[DFT (r2SCAN)] amorphous InGaZnO4 (cooled at 3 K/ps), In atom (neighbours O at 2.05, 2.09, 2.12, 2.21, 2.40 and 2.42 Å; nearest metal Zn at 3.12 Å; 3.22 Å from the defect) at interstitial H (charge 0; as H on metal; nearest metals Zn at 1.8 Å, Ga at 2.2 Å, Zn at 2.4 Å, Zn at 2.6 Å and Ga at 2.7 Å) (remark: a learned potential made the glass; this method's Ga and In couplings were 30 to 70% too small in two measured radicals; the isotropic part lacks core polarization; this form is never the stable one in HSE06): isotropic part of the ¹¹⁵In hyperfine tensor = -28.5 MHz, principal value of A(¹¹⁵In) with the smallest magnitude = -27.4 MHz, principal ¹¹⁵In hyperfine coupling constant of intermediate magnitude = -28.1 MHz, largest-magnitude eigenvalue of the In-115 hyperfine matrix = -29.9 MHz